Computed values

Ga3InCu4O8 (P-3m1), (10-10) in-plane biaxial strain of +2%, no out-of-plane cell relaxation by GGA-PBEsol -> calculated band-gap energy 0.4 eV
germanium monoxide, atomically thin sheet by HSE06@PBE -> calculated band-gap energy 4.2 eV